First-principles data

According to PBEsol, the (11-20) trigonal intermetallic CoNiCu surface (P3m1, #156) (film thickness 6.2 Å) has a magnetic moment of 0.8 μB per atom.